First-principles data

1. LiTaSe3 in R3c: r2SCAN+D3(BJ)-ATM volume per atom 21.7 Å3/atom
2. PdAu2Sn4 in R-3m, +2% uniaxial strain along [0001]: r2SCAN volume per atom 23.1 Å3/atom
3. SnPbC₃Si₃ in #6: PBEsol volumetric mass density 6.000 g/cm3, average nearest-neighbour interatomic distance 2.032 angstrom, a 4.663 angstrom, unit cell dimension b 3.199 angstrom, cell length c 8.341 angstrom, ∠(a, c) of the conventional cell 97.05 °
4. BaCa₃Zn₄Ge₄ in #12: r2SCAN volume per atom 23.2 Å3/atom
5. Co₂AlGe in #123, constrained to the Co₂AlSi lattice: optB88-vdW magnetization M 0.29 Bohr magnetons per atom
6. CsKH2Br4 in I422: r2SCANh calculated min. direct gap 5.707 eV
7. ZnRuAs in #129: PBEsol (remark: without LO-TO splitting) highest optical phonon frequency at Γ 286 cm^-1
8. Cs₃RbSr₂Ca₂As₄ in #42: PBEsol formation energy from the elements -0.83 eV atom⁻¹